r2SCAN meta-GGA run on TiNbZn₂ (space group P4/mmm) finished: density of states within about 0.4 eV of the Fermi energy = 0.641 states/eV per atom
vdW-DF2 run on Nb₂AgF₁₂ (space group P1̄), freestanding sheet, 2 layers finished: calculated E_gap = 0.00 eV
HSE06 hybrid DFT run on ordered Hg₀.₆Zn₀.₄Te (space group C2) finished: calculated lowest direct bandgap = 0.719 eV, hole effective mass (harmonic mean over directions) = 0.129 m_0
DFT-LDA run on Ag2Cu (space group P4/nmm), (100) surface, 9.9 Å film (remark: doubtful: it includes the strain energy of another functional's geometry) finished: E_surf = 1.44 J m-2
DFT (PBEsol) run on RbSbTe2 (space group R3m) (remark: without LO-TO splitting) finished: highest-frequency Γ mode without LO–TO splitting = 154 cm^-1
r2SCAN meta-GGA run on Sc₂IrPt (space group P4/mmm) finished: mean Fermi speed = 6.590 10⁵ m/s
DFT (PBEsol) run on La₂OS₂ (space group Ibam), neutral O vacancy, 30-atom cell (remark: doubtful: the cell isn't fully relaxed) finished: net spin magnetic moment per cell = 0.224 μB, largest on-site spin moment = 0.010 μB
HSE06 hybrid DFT run on dinickel germanide (Ni₂Ge) (space group P6̄2m), As at the Ge position (site 1 of 2), 1 in 9 (remark: doubtful: it relaxed to a cell whose proportions differ from the given one's by over 8%) finished: density of states within about 0.4 eV of the Fermi energy = 0.173 states/eV per atom